{"compound": "hexagonal GaB₅N₄P₂", "space_group": "P6̄m2", "method": "r2SCAN+rVV10", "remark": "doubtful", "effective mass of electrons [mₑ]": 0.40}